Calculated properties

crystal & system & functional & remark & result \\
\hline
gaseous SnCl2(CO) & name: carbonyldichlorotin & binary-encounter-Bethe (BEB) theory on G0W0 levels//ωB97X-D3(BJ) & not checked against measurements & total ionisation cross section σ$_{ion}$ for 70 eV electrons 14.1 Å²; total ionisation cross section σ$_{ion}$ for 100 eV electrons 13.4 Å²; total ionisation cross section σ$_{ion}$ for 200 eV electrons 10.3 Å²; total ionisation cross section σ$_{ion}$ for 500 eV electrons 5.88 Å²; total ionisation cross section σ$_{ion}$ for 1000 eV electrons 3.53 Å² \\
otherwise H-covered Si(110) & band of the antisymmetric deformation of CH3 bonded to Si (2 modes per cell) at the reacting site after the step SiH3CH3(g) → SiH3* + CH3* (at two bonded surface atoms (bare Si and bare Si)), 1.3 nm² cell & rev-vdW-DF2 & not checked against measurements; the product may have lower forms & IR band intensity per simulation cell (electric field along the surface normal) 1.1 km/mol \\